| compound | space group | case | method | remark | result |
|---|---|---|---|---|---|
| ordered Sr$_{0.375}$Ca$_{0.625}$ | Cmmm, No. 65 | - | MS1 | - | N(E) within ~0.4 eV of E$_{F}$ 1.015 states/eV per atom |
| Sn7GeSi6 | R3m | - | r2SCAN+SOC | - | N(E) within ~0.4 eV of E$_{F}$ 0.134 states/eV per atom |
| Sc$_{3}$ZrSn$_{2}$N$_{2}$ | P3m1, No. 156 | neutral Sn vacancy defect (VSn) (next to 3 Sc, 6 Sn and 3 Zr), 32 atoms per supercell | HSE06 | - | N(E) within ~0.4 eV of E$_{F}$ 0.362 states/eV per atom |
| IrCo$_{6}$Ni | P$\bar{6}$m2, No. 187 | neutral Ir-on-Co antisite (IrCo) (site 2 of 2), 24 atoms per supercell | HSE06 | doubtful: the run may have ended in a false, metastable or unconverged electronic or spin state | N(E) within ~0.4 eV of E$_{F}$ 0.338 states/eV per atom; spin polarization near E$_{F}$ -25.56 %; net spin magnetization integrated over the cell 38.3 Bohr magnetons; maximum site-projected spin moment 2.147 Bohr magnetons |
| TaMoSe$_{3}$Te | Pmm2, No. 25 | - | r2SCAN+rVV10 | - | N(E) within ~0.4 eV of E$_{F}$ 0.571 states/eV per atom |
| Hf$_{3}$ZrO | P1, No. 1 | P at the O position (PO) (next to 5 Hf and 1 Zr), site fraction 1/6 | GAM | - | N(E) within ~0.4 eV of E$_{F}$ 0.657 states/eV per atom |
| ScZrRuIr | F-43m | - | BLYP | - | N(E) within ~0.4 eV of E$_{F}$ 0.388 states/eV per atom |
| ordered W$_{0.625}$Mo$_{0.375}$ | P4/mmm, No. 123 | neutral W vacancy defect (VW) (site 1 of 3), 32 atoms per supercell | OFR2 | - | N(E) within ~0.4 eV of E$_{F}$ 0.582 states/eV per atom |
| Zr$_{3}$V$_{2}$C$_{5}$ | R$\bar{3}$m, No. 166 | Ti at the Zr position ($\mathrm{Ti_{Zr}}$) (site 2 of 2), site fraction 1/12 | r²SCAN | doubtful: the cells may differ in a second way, such as a distortion that only some of them made, so their differences needn't come from the stated change | N(E) within ~0.4 eV of E$_{F}$ 0.281 states/eV per atom |
| Sr$_{2}$Ir$_{3}$AgGa$_{4}$ | P$\bar{4}$m2, No. 115 | - | HSE06 | - | N(E) within ~0.4 eV of E$_{F}$ 0.381 states/eV per atom |
| Ca$_{2}$Rh$_{4}$AlSi$_{3}$ | P$\bar{4}$m2, No. 115 | - | r²SCAN | - | N(E) within ~0.4 eV of E$_{F}$ 0.402 states/eV per atom |
| scandium rhodium copper boride (Sc₂Rh₅CuB₂) | No. 127 | Li substituting for Cu (LiCu), 1 out of 4 | r²SCAN | - | N(E) within ~0.4 eV of E$_{F}$ 0.442 states/eV per atom |
| Mg2WRh3 | P4/mmm | - | r²SCAN | - | N(E) within ~0.4 eV of E$_{F}$ 0.578 states/eV per atom |
| NiAu5Cu6 | Cmmm | - | HISS | - | N(E) within ~0.4 eV of E$_{F}$ 0.188 states/eV per atom |
| TiPtCu4 | F-43m | Sc substituting for Ti, 1 in 4 | PBEsol | - | N(E) within ~0.4 eV of E$_{F}$ 0.505 states/eV per atom |
| Pd5AuAs | P4/mmm | Pt substituting for Pd (11-fold site), 1 in 20 | BEEF-vdW | - | N(E) within ~0.4 eV of E$_{F}$ 0.530 states/eV per atom |
| V$_{4}$C$_{3}$ | Cmmm, No. 65 | neutral C vacancy defect ($\mathrm{Va_{C}}$) (site 2 of 2), 28 atoms per supercell | r²SCAN | - | N(E) within ~0.4 eV of E$_{F}$ 0.626 states/eV per atom |
| Ti$_{8}$Ta$_{2}$Rh | P$\bar{1}$, No. 2 | Mn at the Ti position (MnTi) (next to 1 Rh, 1 Ta and 9 Ti), site fraction 1/24 | r2SCAN+rVV10 | - | N(E) within ~0.4 eV of E$_{F}$ 1.172 states/eV per atom |
| NbCo4Ni | F-43m | Ta substituting for Nb, 1 in 4 | r2SCAN+rVV10 | - | N(E) within ~0.4 eV of E$_{F}$ 1.068 states/eV per atom; spin polarization near E$_{F}$ -59.21 %; net spin magnetization integrated over the cell 24.68 Bohr magnetons; maximum site-projected spin moment 1.745 Bohr magnetons |
| neptunium monophosphide | Fm$\bar{3}$m, No. 225 | Se at the P position (SeP), x_Se = 25% | LDA | - | N(E) within ~0.4 eV of E$_{F}$ 3.097 states/eV per atom; spin polarization near E$_{F}$ 79.10 %; net spin magnetization integrated over the cell 13.95 Bohr magnetons; maximum site-projected spin moment 3.357 Bohr magnetons |
| TiNb5Co8Ag2 | P2/m | - | r²SCAN | - | N(E) within ~0.4 eV of E$_{F}$ 0.567 states/eV per atom; spin polarization near E$_{F}$ 43.08 %; maximum site-projected spin moment 1.460 Bohr magnetons |
| Mg3AlB8 | P6/mmm | neutral B-on-Al antisite, 48-atom cell | optB88-vdW | - | N(E) within ~0.4 eV of E$_{F}$ 0.200 states/eV per atom |
| IrPt$_{3}$Sb$_{8}$ | R$\bar{3}$, No. 148 | Bi at the Sb position (BiSb) (next to 3 Pt and 1 Sb), x_Bi = 6.25% | N12 | - | N(E) within ~0.4 eV of E$_{F}$ 0.382 states/eV per atom |
| Ta₅WCN₅ | No. 6 | F substituting for N (FN) (site 1 of 5), 1 out of 10 | r²SCAN | - | N(E) within ~0.4 eV of E$_{F}$ 0.273 states/eV per atom |
| Hf2TiN2 | C2/m | - | LDA | - | N(E) within ~0.4 eV of E$_{F}$ 0.447 states/eV per atom |
| Mn$_{5}$Ni | P$\bar{6}$2m, No. 189 | Al at the Ni position (AlNi), x_Al = 25% | r2SCAN+rVV10 | - | N(E) within ~0.4 eV of E$_{F}$ 1.143 states/eV per atom |
| MgLaZn2In | I-4m2 | - | r²SCAN | - | N(E) within ~0.4 eV of E$_{F}$ 0.499 states/eV per atom |
| Sr$_{7}$Pd$_{2}$Ag$_{2}$ | Imm2, No. 44 | - | r²SCAN | - | N(E) within ~0.4 eV of E$_{F}$ 0.585 states/eV per atom |
| Au$_{4}$AgCu$_{2}$Sn$_{5}$ | P3m1, No. 156 | neutral Sn vacancy defect (VSn) (site 2 of 5), 36 atoms per supercell | PBEsol | - | N(E) within ~0.4 eV of E$_{F}$ 0.380 states/eV per atom |
| Ti$_{6}$WIr$_{5}$ | Cmmm, No. 65 | neutral Ir vacancy defect (VIr) (site 2 of 3), 36 atoms per supercell | PBEsol | - | N(E) within ~0.4 eV of E$_{F}$ 0.768 states/eV per atom |
| Pt2SSe2Te | Cm | Sb substituting for Te (site 2 of 2), 25% Sb | HSE06+D3(BJ) | - | N(E) within ~0.4 eV of E$_{F}$ 0.131 states/eV per atom |
| cubic Laves phase TiCo$_{2}$ | - | Ca at the Co position (CaCo), site fraction 1/16 | HSE06 | - | N(E) within ~0.4 eV of E$_{F}$ 0.786 states/eV per atom |